1. TiCr2Co9 in R3m: DFT (r2SCAN) bulk modulus 170 GPa
2. A-site-ordered perovskite EuCu3Mn4O12: r2SCAN+U bulk modulus 214 GPa
3. Cu5Zn in Cmmm: DFT (r2SCAN) bulk modulus 153 GPa
4. Rb7NaZn2O6 in P-1: DFT (r2SCAN) bulk modulus 31 GPa
5. Ag3Sb3O6(PO4)2 in P21/c: DFT (r2SCAN) bulk modulus 116 GPa
6. Y2AlSiC in P21/m: DFT (r2SCAN) bulk modulus 91 GPa
7. CaCuSbSe3 in P21/m: DFT (r2SCAN) bulk modulus 46 GPa
8. Ni2IrPt in P4/mmm: DFT (r2SCAN) bulk modulus 255 GPa